Calculated properties

* *CHICO + *O → *CICO + *OH on Ru(0001): harmonic transition-state theory on RPBE//rev-vdW-DF2 (remark: further bonds break past the saddle) log10 of the forward rate constant in s⁻¹ at 200 °C, per site at unit coverages -21.6, log10 of the forward rate constant in s⁻¹ at 300 °C, per site at unit coverages -15.1, log10 of the forward rate constant in s⁻¹ at 400 °C, per site at unit coverages -10.5
* *Mo(C2H5)I3 + *H → *MoI3 + *C2H6 on Mo(110): harmonic transition-state theory on RPBE//rev-vdW-DF2 (remark: further bonds break past the saddle) log10 of the forward rate constant in s⁻¹ at 200 °C, per site at unit coverages 4.7, log10 of the forward rate constant in s⁻¹ at 300 °C, per site at unit coverages 6.1, log10 of the forward rate constant in s⁻¹ at 400 °C, per site at unit coverages 7.2